Simulation summary

- Ta₂Nb in I4/mmm, No. 139: r2SCAN magnetic moment per atom 0.00 μ_B/atom
- ThNCl in P4/nmm, No. 129: r²SCAN+rVV10 magnetic moment per atom 0.00 μ_B/atom
- Ca₂HgAl₂ in I4/mmm, No. 139: PBEsol magnetic moment per atom 0.00 μ_B/atom
- LuScNi₂B₈ in Amm2, No. 38: r2SCAN magnetic moment per atom 0.00 μ_B/atom
- KBe₂H₂F₃ in P31m, No. 157: r²SCAN+rVV10 magnetic moment per atom 0.00 μ_B/atom
- NaAu₄Cd₂ in I4/mmm, No. 139: r2SCAN magnetic moment per atom 0.00 μ_B/atom
- Ra₃SnSe₃S in Cmc2₁, No. 36: r²SCAN+rVV10 magnetic moment per atom 0.00 μ_B/atom
- HgSnP₂Se₆ in P2₁, No. 4: r²SCANh magnetic moment per atom 0.00 μ_B/atom
- Pb2ThO4 in I4/mmm: HSE06 magnetic moment per atom 0.00 μ_B/atom
- YIrC₂ in Amm2, No. 38: PBEsol magnetic moment per atom 0.00 μ_B/atom
- Ge₂SiH in P1, No. 1: r²SCAN+rVV10 magnetic moment per atom 0.00 μ_B/atom
- ScNiGa₂ in Cmcm, No. 63: r2SCAN magnetic moment per atom 0.00 μ_B/atom
- Nb₆AlTe in F4₁32, No. 210: r2SCAN magnetic moment per atom 0.00 μ_B/atom
- Hg₂O in P1̄, No. 2: rev-vdW-DF2 magnetic moment per atom 0.00 μ_B/atom
- Na4Al3Si3O12Cl in P63: r2SCAN magnetic moment per atom 0.00 μ_B/atom
- SnSiF₆ in P1, No. 1: r2SCAN magnetic moment per atom 0.00 μ_B/atom
- SrAuSb in P6₃/mmc, No. 194: r²SCAN+rVV10 magnetic moment per atom 0.00 μ_B/atom
- Mg3Hg4Sn in P4/mmm: r2SCAN magnetic moment per atom 0.00 μ_B/atom
- Ag₄TeSeS₆ in Pm, No. 6: PBEsol magnetic moment per atom 0.00 μ_B/atom
- LiYTe₂ in P3̄m1, No. 164: r2SCAN magnetic moment per atom 0.00 μ_B/atom
- SrAl4 in I4/mmm: r2SCAN magnetic moment per atom 0.00 μ_B/atom
- VMo₂B₄ in Immm, No. 71: r2SCAN magnetic moment per atom 0.00 μ_B/atom
- TiAuGa in F-43m: r2SCAN magnetic moment per atom 0.00 μ_B/atom
- BiAuO₂ in Cmcm, No. 63: r2SCAN magnetic moment per atom 0.00 μ_B/atom
- Mg₂Ti₄C₃O₃ in P3̄m1, No. 164: r2SCAN magnetic moment per atom 0.00 μ_B/atom
- YNi₂Bi₂ in P3̄m1, No. 164: r2SCAN magnetic moment per atom 0.00 μ_B/atom
- TlBa₂PaO₆ in C2/m, No. 12: r2SCAN magnetic moment per atom 0.00 μ_B/atom
- Zn₆Bi in P3̄, No. 147: r2SCAN magnetic moment per atom 0.00 μ_B/atom
- YRuGa3 in Pm-3m: r2SCAN magnetic moment per atom 0.00 μ_B/atom
- SrNb₂O₆ in Pbcn, No. 60: r²SCAN+rVV10 magnetic moment per atom 0.00 μ_B/atom
- YbTe in Fm-3m: r²SCAN+rVV10 magnetic moment per atom 0.00 μ_B/atom
- YPtP in P6̄m2, No. 187: r2SCAN magnetic moment per atom 0.00 μ_B/atom